Simulation summary

Crystal	Theory	Remark	Result
Hf single atom on pristine InSe monolayer, free-standing	rev-vdW-DF2 on r2SCAN+rVV10 geometries	not checked against measurements; the atom pulls one of the sheet's from its place	barrier to pass through the sheet from where it lands 1.21 eV
one Ti atom on unsupported 1H-MoS₂ monolayer at 4% biaxial tensile strain with a closest pair of S vacancies split between the two faces	RPBE on r2SCAN+rVV10 geometries	not checked against measurements; leaving the opening costs more	barrier to pass through the sheet from where it lands 2.09 eV
one Al atom on free-standing monolayer 1T-HfS2 with two S vacancies, one in each face and as close as they can be	rev-vdW-DF2 on r2SCAN+rVV10 geometries	not checked against measurements	barrier to pass through the sheet from where it lands 0.91 eV
one Ag atom on free-standing monolayer 1H-MoSe2 with one Se vacancy in the upper face	rev-vdW-DF2 on r2SCAN+rVV10 geometries	not checked against measurements	barrier to pass through the sheet from where it lands (from above) 4.78 eV; barrier to pass through the sheet from where it lands (from below) 3.06 eV
one Mo atom on free-standing monolayer 1H-WSe2 with a vacancy of one W and all its six Se neighbours	rev-vdW-DF2 on r2SCAN+rVV10 geometries	not checked against measurements; the empty opening is metastable; leaving the opening costs more	barrier to pass through the sheet from where it lands 0.63 eV
Sr adatom on free-standing 1H-MoS₂ monolayer with a Mo monovacancy	HSE06+rVV10 on r2SCAN+rVV10 geometries	not checked against measurements; leaving the opening costs more	barrier to pass through the sheet from where it lands 0.88 eV
one Ag atom on free-standing monolayer 1T-HfSe2 with one Se vacancy in the upper face	r2SCAN+rVV10	not checked against measurements	barrier to pass through the sheet from where it lands (from above) 2.37 eV; barrier to pass through the sheet from where it lands (from below) 0.30 eV
one Pd atom on free-standing monolayer h-BN with a single B vacancy, at 4% biaxial tension	r2SCAN+rVV10	not checked against measurements; leaving the opening costs more	barrier to pass through the sheet from where it lands 0.98 eV
one Li atom on unsupported monolayer h-BN with a hole formed by removing one N and its three neighbours, its 6 rim atoms each bonded to one H	rev-vdW-DF2 on r2SCAN+rVV10 geometries	not checked against measurements	barrier to pass through the sheet from where it lands 0.49 eV
Cr adatom on free-standing 1H-MoTe₂ monolayer with a Mo monovacancy	RPBE on r2SCAN+rVV10 geometries	not checked against measurements; a trap on the path costs more to leave; leaving the opening costs more	barrier to pass through the sheet from where it lands 0.11 eV
isolated Cu adatom on free-standing 1H-phase monolayer MoS₂ with one S vacancy in the top surface, strained biaxially by +6% (tensile)	rev-vdW-DF2 on r2SCAN+rVV10 geometries	not checked against measurements; from below, a trap on the path costs more to leave	barrier to pass through the sheet from where it lands (from above) 1.59 eV; barrier to pass through the sheet from where it lands (from below) 0.50 eV
one Ga atom on free-standing pristine monolayer 1H-MoTe2	HSE06+rVV10 on r2SCAN+rVV10 geometries	not checked against measurements	barrier to pass through the sheet from where it lands 2.20 eV
single Fe atom on freestanding 1H-TaS₂ monolayer with an S divacancy formed by removing the top and bottom S atoms of one column	rev-vdW-DF2	not checked against measurements; assumes that the spin changes freely	barrier to pass through the sheet from where it lands 1.76 eV
isolated Cr atom on free-standing monolayer h-BN with a tetravacancy (one N and its 3 neighbours removed) whose 6 rim sites are occupied by O	rev-vdW-DF2 on r2SCAN+rVV10 geometries	not checked against measurements	barrier to pass through the sheet from where it lands 0.46 eV
single bismuth adatom on suspended monolayer SnS₂ (1T polytype) without defects	r2SCAN+rVV10	not checked against measurements	barrier to pass through the sheet from where it lands 3.48 eV; barrier to pass through the sheet from its deepest site 3.87 eV
one Al atom on free-standing graphene with a 555-777 divacancy	RPBE on r2SCAN+rVV10 geometries	not checked against measurements	barrier to pass through the sheet from where it lands 4.45 eV